1. MgAu₂Ga (P6₃/mmc, hexagonal): RPBE (remark: not checked against measurements) resistivity–mean free path product for transport along a, constant-λ approximation 11.7 ×10⁻¹⁶ Ω m², ρ₀λ product along c (constant mean free path approximation) 31.0 ×10⁻¹⁶ Ω m², orientation-averaged ρ₀λ figure of merit in the constant-mean-free-path approximation 14.7 ×10⁻¹⁶ Ω m²